Simulation summary

r²SCAN gives ordered FrBr$_{0.4}$I$_{0.6}$ (space group No. 12) a conduction-band effective mass of 0.33 m_0.

r2SCAN+SOC gives CsRbPdSe$_2$ (space group No. 44) a conduction-band effective mass of 0.79 m_0.

GGA-PBEsol gives KRbAg$_2$O$_4$ (space group No. 38) a conduction-band effective mass of 1.26 m_0.

TASK predicts that Na2CdSiSeS3 (space group Cm) has a conduction-band effective mass of 1.03 m_0.

mBEEF gives ZrSHCl (space group R3m) a conduction-band effective mass of 1.20 m_0.

r2SCAN+D3(BJ) predicts that a two-dimensional (2D) nanosheet of CaBiBS$_4$ (space group No. 12) (1 layer) has a conduction-band effective mass of 0.39 m_0.

r2SCAN+SOC gives YAgSe$_2$ (space group No. 164) a conduction-band effective mass of 0.64 m_0.

PBEsol+D3(BJ) gives SrS$_2$O$_6$ (space group No. 146) a conduction-band effective mass of 0.87 m_0.